Calculated properties

PBEsol run on Si3H, nanosheet, outermost H replaced by Cl finished: ionisation energy = 5.66 eV
PET-OMAD-S (machine-learned potential) run on Mo6C5 in C2/m, No. 12 (remark: without LO-TO splitting) finished: ω_max(Γ) = 718 cm^-1
PBEsol run on WMoS3Se in P3m1, No. 156 finished: calculated maximum gap around the Fermi energy = 0.627 eV, calculated occupied-unoccupied gap = 0.627 eV
rev-vdW-DF2 run on ordered Cd0.5Hg0.5S(11-20) surface in P3m1, No. 156, 6.2 Å slab finished: CBM depth below vacuum = 4.59 eV
PBE run on Ta2NbSi6 in C222, No. 21, neutral niobium monovacancy (VNb), 36-atom host supercell finished: density of states N(E) averaged over approximately EF ± 0.4 eV = 0.311 states/eV per atom
PBE0@PBE run on HfMoO5(100) surface in Pmn21, No. 31, 5.7 Å slab finished: ionisation energy = 8.48 eV
r2SCAN run on ordered CrI1.5Br1.5, nanosheet (remark: doubtful) finished: effective mass of electrons = 6.52 m₀
r2SCAN run on AlP in Pa-3, No. 205, neutral aluminum monovacancy (VAl), 32-atom supercell, Al-rich conditions finished: E_form = 4.17 eV
PBEsol run on TiNb2N3 in Cmcm, No. 63 finished: density of states N(E) averaged over approximately EF ± 0.4 eV = 0.371 states/eV per atom
LDA+U run on alpha-V2O5 in Pmmn, sheet, 2 layers finished: ionisation energy = 9.04 eV
HSEsol run on SnBiSbTe4, nanosheet (remark: doubtful) finished: CBM depth below vacuum = 4.51 eV
LDA run on ordered W0.5Mo0.5S2 in Cm, No. 8, nanosheet, 1 ML finished: CBM depth below vacuum = 4.13 eV
PBE run on AgCuBr2 in R3m, No. 160 finished: mean atomic volume = 27.2 A^3/atom
PBE+D3 run on Bi2Se3, neutral bismuth monovacancy (VBi) in a sheet, 35-atom host supercell finished: vacuum work function = 6.04 eV
PBEsol run on HfNi2Si2 in I4/mmm, No. 139 finished: mean atomic volume = 13.3 A^3/atom
PBEsol run on NbW3(010) surface in Cmmm, No. 65, 9.0 Å slab finished: vacuum work function = 4.76 eV